| compound | symmetry | case | functional | Mn²⁺ emission energy (r2SCAN+U) [eV] |
|---|---|---|---|---|
| SnMgTlCsO4 | R3c, #161 | ion: Mn2+ | r2SCAN+U, scaled to measurement | 2.58 |
| LuY3Cu4Mg12S20 | Pmm2 | ion: Mn2+ | r2SCAN+U, scaled to measurement | 1.72 |
| Zn2SiS4 | I-4, #82 | - | r2SCAN+U, scaled to measurement | 2.20 |